Relaxed structures from a DFT study of Zn on Si's site at the Lomer edge dislocation in Si (Fd-3m)

They can include metastable forms and reference structures, such as a clean host or a free molecule. Learned potentials proposed many of the starting structures, and made any amorphous part.

The defect in the dipole's cell (Si559Zn, charge -1, net moment 1 μB), relaxed in r2SCAN:
560
Lattice="19.118 -19.3038 -1.9265 19.1181 19.3038 1.9234 0 0 15.3992" pbc="T T T"
Si 19.201 -17.248 -0.002
Si 21.217 -15.866 -0.002
Si 17.397 -15.834 0.003
Si 15.894 -11.681 -0.002
Si 19.631 -11.738 -0.002
Si 23.469 -11.734 -0.002
Si 12.126 -11.558 -0.001
Si 25.446 -10.369 -0.003
Si 10.194 -10.294 0
Si 14.05 -10.295 -0.001
Si 17.783 -10.319 -0.001
Si 21.552 -10.343 -0.003
Si 8.273 -6.474 0
Si 12.114 -6.474 -0.001
Si 15.825 -6.311 -0.001
Si 19.531 -6.192 -0.002
Si 23.404 -6.158 -0.005
Si 27.358 -6.039 0.004
Si 31.267 -6.04 0.007
Si 10.193 -5.24 0
Si 6.49 -5.024 0
Si 13.897 -5.025 -0.001
Si 17.577 -4.815 -0.002
Si 21.395 -4.804 -0.004
Si 25.294 -4.729 -0.017
Si 33.331 -4.73 -0.016
Si 29.313 -4.615 -0.041
Si 9.003 -1.246 -0.001
Si 11.384 -1.246 0
Si 5.413 -0.765 0
Si 14.973 -0.764 -0.001
Si 1.545 -0.707 0
Si 18.843 -0.707 -0.001
Si 22.715 -0.66 -0.005
Si 35.911 -0.66 -0.006
Si 26.619 -0.533 -0.03
Si 32.009 -0.531 -0.028
Si 18.846 -18.593 1.922
Si 17.584 -14.481 1.926
Si 21.396 -14.496 1.923
Si 19.534 -13.103 1.925
Si 23.395 -13.136 1.923
Si 15.826 -12.994 1.924
Si 10.193 -9.013 1.924
Si 14.05 -9.011 1.924
Si 17.784 -8.984 1.924
Si 21.554 -8.951 1.922
Si 25.445 -8.94 1.927
Si 29.312 -8.924 1.922
Si 8.261 -7.749 1.925
Si 12.126 -7.749 1.924
Si 15.894 -7.623 1.924
Si 19.627 -7.561 1.923
Si 23.47 -7.565 1.919
Si 27.365 -7.491 1.92
Si 10.193 -3.994 1.924
Si 6.583 -3.723 1.925
Si 13.805 -3.723 1.924
Si 17.388 -3.458 1.923
Si 21.216 -3.432 1.921
Si 25.166 -3.338 1.913
Si 33.459 -3.339 1.914
Si 29.312 -3.121 1.875
Si 8.505 -2.479 1.924
Si 11.882 -2.48 1.925
Si 4.986 -2.099 1.925
Si 15.4 -2.098 1.923
Si 19.197 -2.052 1.923
Si 23.058 -2.016 1.919
Si 35.567 -2.016 1.918
Si 27.057 -1.886 1.895
Si 31.569 -1.885 1.896
Si 7.939 1.895 1.925
Si 12.447 1.895 1.925
Si 3.94 2.022 1.925
Si 16.448 2.022 1.924
Si 20.305 2.056 1.924
Si 24.091 2.109 1.928
Si 34.535 2.11 1.927
Si 27.624 2.474 1.913
Si 31 2.473 1.913
Si 10.193 3.111 1.925
Si 6.045 3.343 1.924
Si 14.342 3.343 1.925
Si 18.289 3.438 1.925
Si 22.111 3.469 1.929
Si 25.702 3.72 1.922
Si 32.923 3.719 1.921
Si 29.313 3.99 1.921
Si 8.257 7.485 1.924
Si 12.13 7.485 1.925
Si 16.036 7.57 1.925
Si 19.875 7.565 1.925
Si 23.611 7.622 1.923
Si 27.379 7.746 1.923
Si 10.193 8.928 1.923
Si 14.058 8.934 1.925
Si 17.953 8.959 1.925
Si 21.722 8.985 1.924
Si 25.455 9.009 1.924
Si 23.68 12.993 1.923
Si 16.103 13.145 1.923
Si 19.974 13.11 1.924
Si 18.111 14.5 1.922
Si 21.928 14.487 1.923
Si 19.197 -17.25 3.848
Si 21.213 -15.868 3.847
Si 17.388 -15.842 3.848
Si 15.894 -11.681 3.849
Si 19.632 -11.736 3.848
Si 23.468 -11.735 3.85
Si 12.125 -11.558 3.849
Si 10.194 -10.294 3.849
Si 14.05 -10.295 3.849
Si 17.783 -10.319 3.849
Si 21.553 -10.342 3.847
Si 8.272 -6.474 3.85
Si 12.114 -6.473 3.849
Si 15.826 -6.31 3.849
Si 19.532 -6.193 3.847
Si 23.4 -6.163 3.846
Si 27.352 -6.031 3.84
Si 31.272 -6.032 3.841
Si 10.193 -5.24 3.849
Si 6.489 -5.024 3.849
Si 13.898 -5.024 3.849
Si 17.579 -4.815 3.848
Si 21.396 -4.803 3.846
Si 25.29 -4.733 3.842
Si 33.334 -4.733 3.843
Si 29.312 -4.562 3.831
Si 9.003 -1.246 3.849
Si 11.385 -1.246 3.85
Si 5.41 -0.766 3.85
Si 14.976 -0.765 3.849
Si 1.538 -0.709 3.849
Si 18.849 -0.709 3.848
Si 22.724 -0.666 3.846
Si 35.901 -0.666 3.845
Si 26.668 -0.549 3.835
Si 31.957 -0.549 3.836
Si 7.545 0.544 3.849
Si 12.841 0.544 3.849
Si 3.603 0.668 3.849
Si 16.784 0.668 3.849
Si 20.659 0.711 3.848
Si 24.533 0.768 3.845
Si 34.093 0.769 3.844
Si 28.12 1.246 3.843
Si 30.504 1.245 3.844
Si 10.193 4.573 3.85
Si 6.17 4.741 3.849
Si 18.11 4.808 3.85
Si 25.608 5.022 3.847
Si 33.016 5.022 3.846
Si 29.312 5.235 3.846
Si 8.231 6.037 3.849
Si 12.155 6.037 3.85
Si 23.68 6.31 3.848
Si 27.392 6.471 3.848
Si 31.233 6.471 3.847
Si 21.722 10.321 3.849
Si 25.455 10.293 3.849
Si 17.952 10.351 3.849
Si 16.035 11.738 3.847
Si 19.877 11.742 3.849
Si 23.612 11.68 3.848
Si 12.141 11.812 3.849
Si 22.116 15.844 3.848
Si 18.289 15.871 3.847
Si 20.308 17.252 3.847
Si 25.445 -10.372 3.85
Si 14.217 4.741 3.85
Si 21.922 4.821 3.852
Si 16.109 6.168 3.85
Si 19.972 6.199 3.851
Si 14.06 10.363 3.855
Si 18.846 -18.593 5.774
Si 17.584 -14.482 5.769
Si 21.393 -14.499 5.772
Si 19.533 -13.104 5.771
Si 23.392 -13.14 5.772
Si 15.825 -12.994 5.773
Si 10.193 -9.013 5.774
Si 14.05 -9.011 5.773
Si 17.784 -8.983 5.773
Si 21.554 -8.952 5.772
Si 25.45 -8.931 5.772
Si 29.312 -8.921 5.773
Si 8.261 -7.749 5.774
Si 12.126 -7.748 5.774
Si 15.894 -7.623 5.774
Si 19.628 -7.56 5.773
Si 23.471 -7.564 5.772
Si 27.376 -7.475 5.772
Si 10.193 -3.994 5.774
Si 6.582 -3.723 5.774
Si 13.805 -3.723 5.774
Si 17.389 -3.459 5.773
Si 21.218 -3.434 5.773
Si 25.166 -3.34 5.772
Si 33.458 -3.341 5.773
Si 29.312 -3.109 5.772
Si 8.505 -2.479 5.774
Si 11.883 -2.48 5.775
Si 4.985 -2.1 5.775
Si 15.401 -2.098 5.774
Si 19.199 -2.052 5.774
Si 23.059 -2.017 5.773
Si 35.565 -2.017 5.772
Si 27.06 -1.889 5.772
Si 31.565 -1.889 5.773
Si 7.938 1.894 5.774
Si 12.448 1.894 5.774
Si 3.937 2.021 5.774
Si 16.45 2.021 5.774
Si 20.309 2.054 5.773
Si 24.106 2.097 5.773
Si 34.519 2.098 5.772
Si 27.623 2.475 5.772
Si 31.001 2.474 5.773
Si 10.193 3.11 5.774
Si 6.043 3.342 5.774
Si 14.343 3.342 5.774
Si 18.292 3.436 5.774
Si 22.119 3.461 5.774
Si 25.703 3.722 5.773
Si 32.922 3.721 5.772
Si 29.313 3.99 5.772
Si 8.257 7.485 5.775
Si 12.13 7.485 5.775
Si 16.037 7.568 5.777
Si 19.874 7.567 5.774
Si 23.611 7.623 5.773
Si 27.38 7.745 5.773
Si 10.193 8.93 5.774
Si 14.06 8.932 5.778
Si 17.952 8.96 5.774
Si 21.722 8.985 5.774
Si 25.456 9.009 5.773
Si 23.679 12.994 5.773
Si 16.106 13.14 5.773
Si 19.972 13.11 5.774
Si 18.109 14.5 5.772
Si 21.926 14.487 5.773
Si 19.2 -17.249 7.698
Si 21.215 -15.868 7.698
Si 17.396 -15.834 7.693
Si 15.894 -11.682 7.698
Si 19.63 -11.738 7.697
Si 23.467 -11.736 7.694
Si 12.126 -11.558 7.698
Si 25.444 -10.373 7.693
Si 10.194 -10.294 7.699
Si 14.05 -10.295 7.698
Si 17.783 -10.32 7.698
Si 21.552 -10.344 7.697
Si 8.272 -6.474 7.699
Si 12.115 -6.474 7.699
Si 15.826 -6.311 7.698
Si 19.532 -6.193 7.698
Si 23.4 -6.163 7.699
Si 27.352 -6.031 7.704
Si 31.272 -6.031 7.706
Si 10.193 -5.24 7.699
Si 6.489 -5.024 7.699
Si 13.898 -5.024 7.699
Si 17.579 -4.815 7.698
Si 21.396 -4.803 7.699
Si 25.29 -4.732 7.702
Si 33.334 -4.733 7.703
Si 29.312 -4.563 7.714
Si 9.003 -1.246 7.699
Si 11.385 -1.246 7.7
Si 5.41 -0.766 7.699
Si 14.976 -0.765 7.698
Si 1.538 -0.709 7.7
Si 18.849 -0.709 7.699
Si 22.724 -0.666 7.7
Si 35.9 -0.666 7.699
Si 26.668 -0.548 7.708
Si 31.957 -0.548 7.709
Si 7.545 0.544 7.699
Si 12.841 0.544 7.699
Si 3.603 0.667 7.699
Si 16.784 0.668 7.699
Si 20.659 0.712 7.699
Si 24.532 0.768 7.701
Si 34.093 0.769 7.699
Si 28.12 1.246 7.701
Si 30.504 1.245 7.702
Si 10.193 4.572 7.699
Si 6.17 4.74 7.698
Si 14.217 4.74 7.699
Si 18.112 4.805 7.699
Si 21.923 4.821 7.695
Si 25.608 5.021 7.699
Si 33.016 5.021 7.698
Si 29.312 5.235 7.698
Si 8.231 6.035 7.699
Si 12.155 6.035 7.699
Si 16.112 6.164 7.699
Si 19.973 6.199 7.697
Si 23.68 6.309 7.698
Si 27.392 6.47 7.698
Si 31.233 6.47 7.697
Si 21.721 10.321 7.698
Si 25.455 10.293 7.698
Si 14.055 10.373 7.7
Si 17.951 10.35 7.699
Si 16.035 11.739 7.699
Si 19.876 11.743 7.699
Si 23.611 11.68 7.698
Si 12.129 11.829 7.7
Si 22.115 15.844 7.698
Si 18.287 15.87 7.699
Si 20.306 17.251 7.698
Si 18.853 -18.592 9.624
Si 17.584 -14.482 9.622
Si 21.396 -14.496 9.622
Si 19.533 -13.105 9.622
Si 23.395 -13.136 9.621
Si 15.826 -12.994 9.623
Si 10.193 -9.014 9.624
Si 14.05 -9.011 9.623
Si 17.784 -8.984 9.623
Si 21.553 -8.952 9.622
Si 25.445 -8.941 9.616
Si 29.311 -8.924 9.623
Si 8.261 -7.749 9.624
Si 12.126 -7.749 9.624
Si 15.894 -7.624 9.623
Si 19.627 -7.561 9.623
Si 23.47 -7.566 9.624
Si 27.364 -7.492 9.623
Si 10.193 -3.994 9.624
Si 6.583 -3.723 9.624
Si 13.805 -3.723 9.624
Si 17.388 -3.459 9.623
Si 21.216 -3.433 9.624
Si 25.166 -3.338 9.63
Si 33.459 -3.339 9.632
Si 8.505 -2.479 9.623
Si 11.882 -2.48 9.624
Si 4.986 -2.099 9.625
Si 15.4 -2.098 9.624
Si 19.198 -2.052 9.624
Si 23.057 -2.016 9.627
Si 35.566 -2.016 9.626
Si 27.056 -1.885 9.649
Si 7.939 1.894 9.624
Si 12.447 1.895 9.624
Si 3.939 2.022 9.624
Si 16.448 2.022 9.623
Si 20.305 2.055 9.624
Si 24.09 2.109 9.618
Si 34.535 2.11 9.617
Si 27.624 2.474 9.631
Si 31 2.473 9.632
Si 10.193 3.11 9.624
Si 6.044 3.342 9.623
Si 14.342 3.342 9.624
Si 18.29 3.436 9.624
Si 22.11 3.469 9.619
Si 25.702 3.72 9.624
Si 32.923 3.719 9.623
Si 29.313 3.99 9.624
Si 8.257 7.484 9.622
Si 12.13 7.484 9.623
Si 16.038 7.567 9.621
Si 19.876 7.565 9.623
Si 23.611 7.622 9.623
Si 27.379 7.745 9.623
Si 10.193 8.93 9.624
Si 14.06 8.932 9.621
Si 17.953 8.959 9.624
Si 21.722 8.984 9.623
Si 25.456 9.008 9.623
Si 23.679 12.993 9.623
Si 16.106 13.14 9.626
Si 19.972 13.11 9.624
Si 18.109 14.5 9.625
Si 21.926 14.487 9.624
Si 29.312 -3.119 9.669
Si 31.569 -1.885 9.65
Si 19.202 -17.247 11.548
Si 21.217 -15.866 11.547
Si 17.394 -15.837 11.548
Si 15.895 -11.681 11.548
Si 19.631 -11.738 11.547
Si 23.469 -11.734 11.546
Si 12.126 -11.558 11.548
Si 25.446 -10.37 11.546
Si 10.194 -10.294 11.549
Si 14.05 -10.295 11.548
Si 17.784 -10.319 11.548
Si 21.552 -10.344 11.547
Si 8.273 -6.474 11.549
Si 12.114 -6.474 11.548
Si 15.825 -6.311 11.548
Si 19.531 -6.193 11.547
Si 23.403 -6.159 11.548
Si 27.357 -6.04 11.538
Si 31.266 -6.038 11.541
Si 10.193 -5.24 11.549
Si 6.49 -5.025 11.549
Si 13.897 -5.025 11.549
Si 17.577 -4.815 11.548
Si 21.395 -4.804 11.55
Si 9.003 -1.246 11.548
Si 11.384 -1.246 11.549
Si 5.413 -0.766 11.549
Si 14.973 -0.765 11.548
Si 1.544 -0.707 11.549
Si 18.842 -0.707 11.548
Si 35.91 -0.66 11.55
Si 7.547 0.544 11.549
Si 12.839 0.544 11.549
Si 3.607 0.668 11.549
Si 16.78 0.669 11.548
Si 20.653 0.712 11.549
Si 24.515 0.784 11.538
Si 34.111 0.785 11.537
Si 10.193 4.573 11.548
Si 6.17 4.741 11.548
Si 14.216 4.741 11.549
Si 18.109 4.808 11.548
Si 21.923 4.82 11.548
Si 25.607 5.021 11.549
Si 33.017 5.021 11.548
Si 29.312 5.238 11.548
Si 8.231 6.037 11.548
Si 12.155 6.036 11.549
Si 16.109 6.167 11.549
Si 19.973 6.198 11.548
Si 23.68 6.309 11.548
Si 27.391 6.471 11.547
Si 31.234 6.471 11.547
Si 17.952 10.35 11.549
Si 21.722 10.32 11.548
Si 25.455 10.292 11.548
Si 14.06 10.363 11.544
Si 19.877 11.742 11.549
Si 23.612 11.68 11.547
Si 22.116 15.844 11.549
Si 20.308 17.252 11.549
Si 25.293 -4.73 11.561
Si 33.33 -4.73 11.563
Si 29.31 -4.614 11.583
Si 22.714 -0.66 11.551
Si 26.617 -0.531 11.573
Si 32.009 -0.531 11.575
Si 28.117 1.229 11.551
Si 30.507 1.227 11.551
Si 16.035 11.738 11.552
Si 12.14 11.813 11.552
Si 18.289 15.871 11.55
Si 18.853 -18.591 13.473
Si 17.584 -14.482 13.473
Si 21.396 -14.496 13.472
Si 19.534 -13.105 13.473
Si 23.395 -13.136 13.472
Si 15.826 -12.994 13.473
Si 10.193 -9.014 13.474
Si 14.05 -9.011 13.473
Si 17.784 -8.983 13.473
Si 21.554 -8.952 13.472
Si 25.45 -8.934 13.471
Si 29.312 -8.923 13.472
Si 8.261 -7.749 13.474
Si 12.126 -7.749 13.474
Si 15.894 -7.624 13.473
Si 19.628 -7.561 13.472
Si 23.471 -7.565 13.472
Si 27.371 -7.483 13.472
Si 10.193 -3.995 13.474
Si 6.585 -3.723 13.474
Si 13.802 -3.724 13.474
Si 17.38 -3.459 13.473
Si 21.199 -3.43 13.472
Si 25.149 -3.301 13.471
Si 33.476 -3.301 13.473
Zn 29.314 -2.986 13.471
Si 8.506 -2.479 13.473
Si 11.881 -2.48 13.474
Si 4.991 -2.099 13.474
Si 15.395 -2.098 13.473
Si 19.186 -2.052 13.473
Si 23.039 -2.023 13.472
Si 35.586 -2.023 13.472
Si 27.043 -1.881 13.47
Si 31.584 -1.88 13.474
Si 7.94 1.895 13.474
Si 12.447 1.895 13.474
Si 3.941 2.022 13.474
Si 16.447 2.023 13.473
Si 20.304 2.057 13.473
Si 24.094 2.105 13.473
Si 34.532 2.107 13.471
Si 27.627 2.474 13.472
Si 30.997 2.473 13.472
Si 10.193 3.111 13.474
Si 6.045 3.343 13.473
Si 14.341 3.343 13.474
Si 18.288 3.438 13.474
Si 22.113 3.466 13.474
Si 25.703 3.718 13.473
Si 32.921 3.717 13.472
Si 29.313 3.993 13.472
Si 8.257 7.484 13.473
Si 12.13 7.484 13.473
Si 16.036 7.569 13.474
Si 19.875 7.565 13.474
Si 23.61 7.623 13.473
Si 27.379 7.745 13.473
Si 10.193 8.928 13.475
Si 14.058 8.934 13.474
Si 17.953 8.959 13.474
Si 21.722 8.984 13.473
Si 25.455 9.008 13.473
Si 23.68 12.993 13.472
Si 16.102 13.145 13.476
Si 19.973 13.11 13.473
Si 18.11 14.5 13.476
Si 21.928 14.487 13.473
Si 7.547 0.545 15.399
Si 12.839 0.545 15.399
Si 3.607 0.669 15.399
Si 16.78 0.669 15.398
Si 20.653 0.712 15.398
Si 24.516 0.783 15.407
Si 34.111 0.786 15.407
Si 28.117 1.229 15.393
Si 30.508 1.227 15.393
Si 10.193 4.573 15.399
Si 6.17 4.741 15.398
Si 14.216 4.741 15.399
Si 18.109 4.808 15.399
Si 21.923 4.82 15.399
Si 25.607 5.021 15.396
Si 33.017 5.021 15.395
Si 29.312 5.238 15.397
Si 8.231 6.037 15.399
Si 12.155 6.037 15.399
Si 16.109 6.167 15.399
Si 19.973 6.198 15.399
Si 23.68 6.31 15.398
Si 27.391 6.471 15.398
Si 31.234 6.471 15.397
Si 21.721 10.321 15.398
Si 25.455 10.293 15.398
Si 14.055 10.369 15.399
Si 17.951 10.351 15.399
Si 16.034 11.738 15.399
Si 19.877 11.742 15.398
Si 23.612 11.68 15.398
Si 12.134 11.821 15.4
Si 22.124 15.844 15.398
Si 18.306 15.874 15.398
Si 20.319 17.252 15.398
